Simulation summary

According to DFT-r2SCAN, a (001) slab of Cu2Fe3Mn3 (Pmmm, #47) has a surface energy of 1.85 J/m2.

At the r²SCAN+U level, LaNiO6SrTa (Cm, #8) shows a calculated bandgap energy of 2.98 eV.

According to DFT-HSE06, Ra4Zr3O10 (I4/mmm) has a calculated direct band gap of 4.82 eV and a calculated energy gap including spin-orbit interaction of 4.66 eV.

At the DFT-r2SCAN level, defect chalcopyrite cadmium thioaluminate shows a ρ_calc of 3.07 g cm⁻³, a signed distance to the hull of all other phases (positive above) of -41 meV atom⁻¹ and an atomization energy per atom of 4.03 eV per atom. Measurements on it find a density of 3.06 g/cm³ (thiogallate).

At the r²SCAN+rVV10, without spin-orbit coupling, averaged at 300 K, over all directions level, calcium orthotellurate (Ca3TeO6) (R-3, #148) shows an average hole effective mass of 3.96 m0.

At the r²SCAN+U level, barium cobalt vanadate (BaCo2V2O8) (I41/acd, #142) shows a ΔE_f of -2.33 eV per atom.

At the DFT-r2SCAN level, a (120) slab of In9Ni4Tb11 (Cmmm, #65) (non-spin-polarized) shows a surface energy of 1.19 J/m2.

At the the study of adsorption in HSE06 (starting from r²SCAN's structures) level, a (112) slab of Ir3Si (Cmcm, #63) shows an adsorption energy E_ads of H at the HSE06 level of -0.762 eV.